DFT results

| Formula | Space group | Method | Remark | Formation energy from the elements [eV atom⁻¹] |
|---|---|---|---|---|
| GaSbO$_4$ | Pnc2, orthorhombic | LDA | doubtful: it includes the strain energy of another functional's geometry | -1.95 |
| LaFeIrSn$_2$ | I-4m2, tetragonal | MS-PBEl | not the ground state; doubtful: it includes the strain energy of another functional's geometry | -0.39 |